Simulation summary

Within DD-PBE0 on HSE06 geometries, a C dopant on an Al site (CAl) in corundum (Al2O3) (charge 0, spin 1/2, about C3 symmetry, nucleus: Al with 6 O at 1.83 to 1.97 Å, 2.95 Å from the atom with the most spin, mean of 3 alike) is found to have an e²qQ/h of ²⁷Al of 5.62 MHz and a ∫(ρ↑ − ρ↓) dV over the atom's Voronoi cell of 0.003 electrons.
Within r2SCAN on HSE06 geometries, P on N's site in wurtzite AlN (P63mc) (charge +3, spin 1/2, about C1 symmetry, nucleus: Al with 4 N at 1.87 to 1.91 Å, 4.98 Å from the atom with the most spin) (remark: a lower, rearranged state exists; the sign means little, as η is near 1) is found to have an e²qQ/h of ²⁷Al of 3.32 MHz.